DFT results

crystal & case & method & remark & result \\
\hline
substitutional B_Si near the interface of SiO$_2$ on a Si$_3$N$_4$ substrate & 0.8 Å into the amorphous SiO2 from interface 2, at a site bonded to 1 N + 3 O & DFT-HSE06 & one site in one model & net spin moment (charge state -1) 0.00 μB; length of the B atom's shortest bond, to O (charge state -1) 1.468 Å; intrinsic atomic orbital (IAO) charge of the B atom (charge state -1) 0.59 e \\
C substituting for O, with H added, near the a-HfO$_2$/a-InGaZnO$_4$ interface & 1.0 Å into the amorphous InGaZnO4 from interface 2 & DFT-HSE06 & one site in one model & net spin moment (charge state +3) 0.00 μB \\
interface between SiO$_2$ and Si(110) & Si dangling bond (backed by three Si, a centre of the Pb family) with added F near the interface, 0.9 Å into the Si from interface 2 & DFT-HSE06 & one site in one model & net spin moment (charge state 0) 0.00 μB; length of the F atom's shortest bond, to Si (charge state 0) 1.617 Å; intrinsic atomic orbital (IAO) charge of the F atom (charge state 0) -0.54 e \\
C interstitial near the nitrided SiO$_2$/4H-SiC interface on the polar (0001) and (000-1) faces & 0.4 Å into the 4H-SiC from interface 1, the Si face, (0001), of 4H-SiC against nitrided SiO2, bonded to 4 Si at charge +2, bonded to 4 Si at charge -2 & DFT-HSE06 & one site in one model; the defect moves or rebonds away from this site & net spin moment (charge state -1) 1 μB; length of the C atom's shortest bond, to Si (charge state -1) 1.859 Å; intrinsic atomic orbital (IAO) charge of the C atom (charge state -1) -1.06 e; largest Hirshfeld spin of one atom, on C (charge state -1) 0.46 μB \\
O-vacancy defect near the Hf$_{0.5}$Zr$_{0.5}$O$_2$(100) (orthorhombic)/Al$_2$O$_3$ (amorphous) interface & 2.1 Å into the orthorhombic Hf0.5Zr0.5O2 from interface 1, at a site bonded to 2 Hf + 1 Zr & DFT-HSE06 & one site in one model & net spin moment (charge state 0) 0.00 μB; shortest distance across the vacancy, Zr-Hf (charge state 0) 3.51 Å \\
V_Ge near the GeO$_2$/Ge(001) interface & 3.5 Å into the Ge from interface 1, at a site bonded to 4 Ge & DFT-HSE06 & one site in one model & net spin moment (charge state -4) 0.00 μB; shortest distance across the vacancy, Ge-Ge (charge state -4) 3.26 Å \\
W on Ga's site with added H near the interface of amorphous Al2O3 on β-Ga2O3(-201) & 0.3 Å into the β-Ga2O3 from interface 1 & DFT-HSE06 & one site in one model & net spin moment (charge state -1) 1 μB; largest Hirshfeld spin of one atom, on W (charge state -1) 0.76 μB \\
an O vacancy with 2 N in place of 2 O beside it near the interface of monoclinic HfO2(001) on amorphous SiO2 & 0.7 Å into the monoclinic HfO2 from interface 1 & DFT-HSE06 & one site in one model & net spin moment (charge state +3) 1 μB; largest Hirshfeld spin of one atom, on N (charge state +3) 0.52 μB \\